First-principles data

| crystal | space group | case | functional | remark | result | measured |
|---|---|---|---|---|---|---|
| HfTa2W4 | R-3m | - | DFT (r2SCAN) | - | formation energy per atom -0.1 eV/atom | - |
| NiP2Th2 | P6_3/mmc | - | the RPA on the volume (on r2SCAN's orbitals) | - | RPA atomic volume 20.62 Å³/atom | - |
| La3Mg4Sb5O21 | P1 | (1-10) surface | r2SCAN+U | - | surface energy σ 1.3 J/m2 | - |
| CoAlB | Amm2 | - | DFT (r2SCAN) | - | volume per atom 10 Å³/atom | - |
| CuI6ORu2 | P2/m | - | r2SCAN+rVV10 | - | volumetric mass density 5.91 g cm⁻³; decomposition energy ΔEd (compound minus competing phases) 62 meV atom⁻¹; atomization energy per atom 3.17 eV/atom; D(EF) 0.55 per eV per atom | - |
| SbSc | P6_3/mmc | - | r2SCAN+rVV10 | - | volumetric mass density 5.39 g cm⁻³; atomization energy per atom 4.63 eV/atom; D(EF) 0.173 per eV per atom | SbSc (Fm-3m): cohesive energy = 774 kJ/mol, or 4.01 eV per atom (heats of formation) |
| MnScO3 | Cc | - | DFT (r2SCAN) | - | bulk elastic modulus 175 GPa | - |
| AuSnO(BO3) | Cmcm | - | r2SCAN+rVV10 | - | formation energy per atom -1.5 eV/atom | - |
| AsBe2N3 | Cmc2_1 | - | r2SCAN+rVV10 | - | formation energy per atom -0.8 eV/atom | - |
| SiSb4 | R-3 | - | r2SCAN+rVV10 | - | formation energy per atom 0.1 eV/atom | - |
| AuBiEuO6Y | P-1 | - | DFT (r2SCAN) | the magnetic order is undecided | highest magnetic moment on any atom 6.00 μB; μ_0M_s 0.48 T; modulus of the electron spin polarization P(EF) 67 %; magnetic energy difference ΔE = E_other − EFM (lowest-energy other order) 0.0 meV per magnetic atom | - |
| Bi2CaO6 | P-31m | - | hybrid DFT (HSE06) | - | calculated direct band gap 2.82 eV | - |
| S7Te | P2_1/c | light: 450, lifetime: 1, gap: HSE06, bands: semilocal | HSE06, with r2SCAN's spin-orbit correction | - | calculated cell absorber Eg 2.54 eV | - |
| MgCN2 | Pnma | - | r2SCAN+rVV10 | - | net spin moment 0.0 Bohr magnetons per atom | - |
| NNaOZr | Pmmn | - | r2SCAN+rVV10 | - | volumetric mass density 4.87 g cm⁻³; atomization energy per atom 5.93 eV/atom | - |
| Co2PdZn2 | I4/mmm | - | DFT (r2SCAN) | - | shear modulus 64 GPa; E-modulus 169 GPa | - |